Simulation summary

compound & system & functional & remark & enthalpy change of the reaction at 298 K [eV] \\
\hline
reaction Ru(Me-amd)2(CO)2(g) + 4 NH3(g) → Ru(s) + 8 HCN(g) + 2 CO(g) + 11 H2(g) & Me-amd: N,N'-dimethylacetamidinate & ωB97M(2) with measured sublimation enthalpies & the same calculation in ωB97M-V missed its lab check & 14.01 \\